DFT results

## omega-WB2
r2SCAN meta-GGA results
N(E) within ~0.4 eV of E_F: 0.263 states/eV per atom

## Pb2BiNbO6 in P4/mmm
MACE-MPA-0 (machine-learned potential) results
V/N: 15.7 Å³/atom

## ZrSn2S6, freestanding sheet
DFT (PBE) results
ΔE_f: -0.73 eV per atom

## ScIn2GaN4 in C2/m
r2SCAN meta-GGA results
V/N: 11.6 Å³/atom

## PbCd4S4Se in I-4m2, -3% isotropic strain within the (100) plane
DFT-LDA results
V/N: 25.8 Å³/atom

## Co2GeS2Se in P21, -1.2% isotropic strain within the (010) plane
PET-OMat-S (machine-learned potential) results
V/N: 14.4 Å³/atom

## SnPtSe4 in P2/m
rev-vdW-DF2 results
V/N: 23.3 Å³/atom

## FePtNi2 in P2/m
SevenNet-0 (machine-learned potential) results
G_Hill: 56.50 GPa
Hill-averaged Young's modulus: 152.9 GPa
Poisson's ratio (Voigt–Reuss–Hill average): 0.353
speed of sound (longitudinal, polycrystalline): 4.495 km s⁻¹
transverse sound velocity v_t of the polycrystalline aggregate: 2.143 km s⁻¹
Debye temperature (elastic): 309.8 K

## fluorite MgF2
PW91 results
lowest optical-branch frequency at the BZ center (negative for an imaginary mode): 233.0 cm^-1

## NiSi2 in Fm-3m
DFT (PBE) results
elastic stiffness c44: 69.30 GPa

## La2Rh2Cd in P4/mbm
r2SCAN meta-GGA results
length of lattice vector a: 7.758 Å
unit-cell parameter c: 3.882 Å
ρ: 8.472 g/cc
mean nearest-neighbour distance: 2.905 Å

## VSnS4 in Imma
MACE-MPA-0 (machine-learned potential) results
ΔE_f: -0.56 eV per atom

## SnSi5C2Ge4 in Cm, ε_[100] = +0.8%, uniaxial
DFT (PBEsol) results
N(E) within ~0.4 eV of E_F: 0.075 states/eV per atom

## SnSiGe2 in P3m1, -0.75% isotropic strain within the (0001) plane
GFN1-xTB (tight binding) results
V/N: 25.2 Å³/atom

## AgBiO2 in R-3m
DFT (PBEsol) results
remark: without LO-TO splitting
highest optical phonon frequency at Γ: 553 cm^-1

## HfSi2 in I4/mmm
MACE-MPA-0 (machine-learned potential) results
structural energy difference relative to the Cmcm form: 263.9 meV/atom